DFT results

Calculations on PtAl2 (platinum dialuminide) (space group Fm-3m) (0.2 at.% excess Pt) with PBEsol + transition-state theory with r2SCAN vibrations (remark: the same calculation in r2SCAN missed its lab check on diffusion in compounds; a lower path may exist) yield an Arrhenius activation energy of the Pt net-transport diffusion coefficient (not the tracer one) at 300 °C of 2.52 eV, a lg D of Pt at 100 °C, mass-transport diffusivity rather than tracer diffusivity, D in cm² s⁻¹ of -37.2, a lg D of Pt at 300 °C, mass-transport diffusivity rather than tracer diffusivity, D in cm² s⁻¹ of -25.3 and a lg D of Pt at 400 °C, mass-transport diffusivity rather than tracer diffusivity, D in cm² s⁻¹ of -22.0.

With r2SCAN+rVV10, we obtain for the etch step (*Si)GeHCl2 + HF(g) → *SiH + GeHCl2F(g) (HF breaking the last Ge-Si back bond) on Si(111), with one H on each top Si atom (1.15 nm² cell) (remark: its k-points omit Γ, so the gap may be too wide) an E_HOMO (slab, before reaction, vs. vacuum) of -5.54 eV, a slab LUMO energy vs. vacuum before the reaction step of -4.11 eV and a slab HOMO energy vs. vacuum after reaction, with any gas-phase product removed of -5.05 eV.

Calculations on an O atom (bonded to 4 In at 2.08 to 2.54 Å) in amorphous-phase In2O3 (defect-free, quenched sample 3) with HSE06 on r2SCAN geometries (remark: such values missed their lab check; a learned potential made the glass) yield a nuclear quadrupole coupling constant C_Q of ¹⁷O of 3.39 MHz.

With LAK with a full core hole on r2SCAN geometries, we obtain for an O atom (neighbours Zn at 2.01 Å (which has 4 O), In at 2.13 Å (5 O), In at 2.15 Å (5 O), Zn at 2.16 Å (4 O); 2.31 Å from the defect) at an O vacancy (charge +2; the missing O was bonded to 2 In, 1 Ga and 1 Zn; nearest metals In at 2.3 Å, In at 2.3 Å, Zn at 2.5 Å, Ga at 2.9 Å and In at 3.3 Å) in amorphous In-Ga-Zn oxide (In:Ga:Zn = 5:1:3) (remark: such values missed their lab check; a learned potential made the glass; the structure isn't a minimum in HSE06; includes a lasting rearrangement of the glass) an O K-edge XANES onset shift (same atom, with defect minus without) of -0.94 eV and a shift in the center of gravity of the O K-edge absorption relative to the same atom without the defect of 0.31 eV.